Simulation summary

According to DFT-PBE, Pt7Ge2Si2 (P3m1, No. 156) has an electronic DOS in a window of about ±0.4 eV centered on the Fermi energy of 0.260 states/eV per atom.
At the DFT-r2SCAN level, copper thiophosphate (Pc, No. 7) shows an electronic DOS in a window of about ±0.4 eV centered on the Fermi energy of 0.464 states/eV per atom.
According to DFT (LDA), ZrNi4As2 (P42/mnm) (-1% biaxial strain in the (001) plane) has an electronic DOS in a window of about ±0.4 eV centered on the Fermi energy of 0.712 states/eV per atom.
According to PBE+D3(BJ), Fe3SeTe2 (P4mm, No. 99) (-3% [100] uniaxial strain) has an electronic DOS in a window of about ±0.4 eV centered on the Fermi energy of 0.709 states/eV per atom, a spin polarization near EF of 6.39 %, a largest local magnetic moment (spin contribution) of 2.109 μ_B, a strain energy per atom of 3.329 meV per atom and a tension-positive uniaxial stress of -1.757 GPa.
According to DFT-PBE, PbAgAu2 (P-6m2, No. 187) (under an applied pressure of 0.5 GPa) (remark: doubtful) has an electronic DOS in a window of about ±0.4 eV centered on the Fermi energy of 0.354 states/eV per atom.
At the LAK level, Zr3WMo2N6 (P3m1) (at 20 GPa) shows an electronic DOS in a window of about ±0.4 eV centered on the Fermi energy of 0.394 states/eV per atom.
At the DFT-PBE level, CoNi2RhAl4 (Fmm2) shows an electronic DOS in a window of about ±0.4 eV centered on the Fermi energy of 0.508 states/eV per atom, a spin polarization near EF of 0.10 % and a largest local magnetic moment (spin contribution) of 0.494 μ_B.
According to DFT-PBEsol, Cu5Co6Ru3 (P3m1, No. 156) (under uniaxial strain of +1% in the [0001] direction, other dimensions fixed) has an electronic DOS in a window of about ±0.4 eV centered on the Fermi energy of 0.990 states/eV per atom, a spin polarization near EF of -21.70 %, a largest local magnetic moment (spin contribution) of 1.609 μ_B, a strain energy per atom of 1.187 meV per atom and a tension-positive uniaxial stress of 3.512 GPa.
At the GFN1-xTB (tight binding) level, tungsten trisulphide (P6/mmm, No. 191) (under an applied pressure of 6 GPa) shows an electronic DOS in a window of about ±0.4 eV centered on the Fermi energy of 0.286 states/eV per atom.
According to DFT-PBEsol, AlTaTiC (P-3m1, No. 164) (ordered, space group P-3m1, 17% unlike pairs) has an electronic DOS in a window of about ±0.4 eV centered on the Fermi energy of 0.342 states/eV per atom and a ΔE relative to the P-3m1 ordered structure (0% unlike pairs) of -13.82 meV per atom.
At the DFT-PBEsol level, Pb2CaTa3O9 (P4/mmm) shows an electronic DOS in a window of about ±0.4 eV centered on the Fermi energy of 0.353 states/eV per atom.
At the WC level, Co4RuSi10 (C2/m, No. 12) (under an applied pressure of 8 GPa) shows an electronic DOS in a window of about ±0.4 eV centered on the Fermi energy of 0.286 states/eV per atom.
According to DFT-PBEsol, Ga2In5Ag3Au2 (Cm, No. 8) has an electronic DOS in a window of about ±0.4 eV centered on the Fermi energy of 0.324 states/eV per atom.
At the DFT-PBEsol level, Sr8Rb2Si3S5 (Fmm2, No. 42) (remark: doubtful) shows an electronic DOS in a window of about ±0.4 eV centered on the Fermi energy of 0.465 states/eV per atom.
At the r²SCAN+D3(BJ) level, ReW3S4Te4 (Pm, No. 6) shows an electronic DOS in a window of about ±0.4 eV centered on the Fermi energy of 0.308 states/eV per atom.
At the r²SCAN+D3(BJ) level, ReMo3S4Te4 (Pm, No. 6) (under an applied pressure of 1 GPa) shows an electronic DOS in a window of about ±0.4 eV centered on the Fermi energy of 0.308 states/eV per atom.
According to rev-vdW-DF2, VMnNP (Cc, No. 9) (ε_biax = +1.6% in the (001) plane, all other strains zero) (remark: doubtful: the average over energy may be far from the value at the Fermi level itself, and can even change the other way) has an electronic DOS in a window of about ±0.4 eV centered on the Fermi energy of 0.823 states/eV per atom.
According to DFT (LDA), In6P2As3Sb (P3m1) has an electronic DOS in a window of about ±0.4 eV centered on the Fermi energy of 0.447 states/eV per atom.
At the DFT-PBEsol level, Pt6MgCaO8 (Pm-3, No. 200) (biaxial ε∥ = +2%, (110) plane) (remark: doubtful) shows an electronic DOS in a window of about ±0.4 eV centered on the Fermi energy of 0.238 states/eV per atom.
At the DFT (LDA) level, MoZrN2 (C2/m, No. 12) (remark: doubtful: the average over energy may be far from the value at the Fermi level itself, and can even change the other way) shows an electronic DOS in a window of about ±0.4 eV centered on the Fermi energy of 0.396 states/eV per atom.
According to AM05, Ta5SiC6 (P31m) has an electronic DOS in a window of about ±0.4 eV centered on the Fermi energy of 0.351 states/eV per atom.
At the LAK level, MoVS4 (P-3m1) (+0.5% uniaxial strain along [1-100]) shows an electronic DOS in a window of about ±0.4 eV centered on the Fermi energy of 0.129 states/eV per atom, a spin polarization near EF of -35.85 % and a largest local magnetic moment (spin contribution) of 0.982 μ_B.
According to DFT-PBE, ordered Si3.5Ge1.5C2 (Imm2, No. 44) (biaxial ε∥ = +1.5%, (001) plane) has an electronic DOS in a window of about ±0.4 eV centered on the Fermi energy of 0.144 states/eV per atom.
According to DFT-PBE, ordered TiSi0.625Ge0.375 (Pm, No. 6) (+3% [010] uniaxial strain) has an electronic DOS in a window of about ±0.4 eV centered on the Fermi energy of 0.696 states/eV per atom, a strain energy per atom of 3.788 meV per atom and a tension-positive uniaxial stress of 2.631 GPa.
At the WC level, Nb2CN (Fd-3m, No. 227) shows an electronic DOS in a window of about ±0.4 eV centered on the Fermi energy of 0.360 states/eV per atom.
According to DFT-PBE, AlTi6SiC4 (P-6m2, No. 187) has an electronic DOS in a window of about ±0.4 eV centered on the Fermi energy of 0.315 states/eV per atom.
According to WC, HfZrNb2O8 (C2/m) (remark: doubtful) has an electronic DOS in a window of about ±0.4 eV centered on the Fermi energy of 0.484 states/eV per atom.
According to WC, SnTi2NbO8 (Imm2, No. 44) (remark: doubtful) has an electronic DOS in a window of about ±0.4 eV centered on the Fermi energy of 0.314 states/eV per atom.
According to DFT (LDA), SnGaIn2Ti12 (P-6m2, No. 187) has an electronic DOS in a window of about ±0.4 eV centered on the Fermi energy of 1.161 states/eV per atom.
According to revPBE, PbSiCSn (Cm, No. 8) (under an applied pressure of 0.5 GPa) has an electronic DOS in a window of about ±0.4 eV centered on the Fermi energy of 0.332 states/eV per atom.
According to SCAN, ordered Hf0.5Zr0.5N (P4/nmm, No. 129) (biaxial ε∥ = -3.6%, (110) plane) has an electronic DOS in a window of about ±0.4 eV centered on the Fermi energy of 0.275 states/eV per atom.
According to DFT-PBEsol, CoP3 (Im-3) (-0.75% biaxial strain in the (111) plane) (remark: doubtful) has an electronic DOS in a window of about ±0.4 eV centered on the Fermi energy of 0.057 states/eV per atom.